crystal & space group & functional & result \\
\hline
TaCrGaC & P63mc & r²SCAN & unscreened plasma energy of free electrons 2.67 eV; least unscreened plasma energy over polarisations 1.06 eV; lowest plasmon 20.23 eV; sunlight absorbed by an opaque piece 46 %; daylight through a 10 nm film 21 %; width of hyperbolic range 0.00 eV \\
AlAu2Ca2 & C2/c & r²SCAN & unscreened plasma energy of free electrons 4.35 eV; least unscreened plasma energy over polarisations 3.39 eV; lowest plasmon 8.86 eV; plasmonic quality −ε1/ε2 at 633 nm 1.1; sunlight absorbed by an opaque piece 28 %; daylight through a 10 nm film 39 % \\
AuNNp & P4/nmm & r²SCAN & unscreened plasma energy of free electrons 2.25 eV; least unscreened plasma energy over polarisations 0.84 eV; lowest plasmon 14.55 eV; sunlight absorbed by an opaque piece 53 %; daylight through a 10 nm film 33 %; width of hyperbolic range 0.00 eV \\
AuGe2Se2 & C2/m & r²SCAN+rVV10 & unscreened plasma energy of free electrons 2.26 eV; least unscreened plasma energy over polarisations 1.10 eV; lowest plasmon 16.41 eV; sunlight absorbed by an opaque piece 59 %; daylight through a 10 nm film 30 %; width of hyperbolic range 0.19 eV \\
Sc2ZrAlN & P4/mmm & r²SCAN & unscreened plasma energy of free electrons 3.76 eV; least unscreened plasma energy over polarisations 3.51 eV; lowest plasmon 8.51 eV; sunlight absorbed by an opaque piece 51 %; daylight through a 10 nm film 16 %; width of hyperbolic range 0.00 eV \\
Cu3Ge & Imm2 & r²SCAN & unscreened plasma energy of free electrons 7.44 eV; least unscreened plasma energy over polarisations 7.27 eV; lowest plasmon 15.21 eV; plasmonic quality −ε1/ε2 at 633 nm 0.60; sunlight absorbed by an opaque piece 28 %; daylight through a 10 nm film 20 % \\
HTl2Zr6 & Fm-3m & r²SCAN & unscreened plasma energy of free electrons 3.19 eV; lowest plasmon 15.07 eV; plasmonic quality −ε1/ε2 at 633 nm 0.10; sunlight absorbed by an opaque piece 40 %; daylight through a 10 nm film 25 %; mean interband ε2 from 800 to 2500 nm 48 \\
Cu3Ni & R-3m & r²SCAN & unscreened plasma energy of free electrons 6.48 eV; plasmonic quality −ε1/ε2 at 633 nm 0.76; sunlight absorbed by an opaque piece 29 %; daylight through a 10 nm film 28 %; width of hyperbolic range 0.00 eV; mean interband ε2 from 800 to 2500 nm 32 \\
AuGa2PdSr & P4/nmm & r²SCAN & unscreened plasma energy of free electrons 4.90 eV; least unscreened plasma energy over polarisations 3.50 eV; lowest plasmon 12.35 eV; plasmonic quality −ε1/ε2 at 633 nm 0.93; sunlight absorbed by an opaque piece 30 %; daylight through a 10 nm film 33 % \\
La2Pd8As & Amm2 & r²SCAN & unscreened plasma energy of free electrons 2.88 eV; least unscreened plasma energy over polarisations 2.06 eV; plasmonic quality −ε1/ε2 at 633 nm 0.11; sunlight absorbed by an opaque piece 42 %; daylight through a 10 nm film 22 %; width of hyperbolic range 0.00 eV \\
BiMg14Sb & P-6m2 & r²SCAN & unscreened plasma energy of free electrons 4.82 eV; least unscreened plasma energy over polarisations 4.21 eV; lowest plasmon 11.65 eV; plasmonic quality −ε1/ε2 at 633 nm 1.1; sunlight absorbed by an opaque piece 20 %; daylight through a 10 nm film 15 % \\
AgIn4Sn4 & I-42m & r²SCAN & unscreened plasma energy of free electrons 6.60 eV; lowest plasmon 12.14 eV; plasmonic quality −ε1/ε2 at 633 nm 1.6; sunlight absorbed by an opaque piece 17 %; daylight through a 10 nm film 17 %; width of hyperbolic range 0.00 eV \\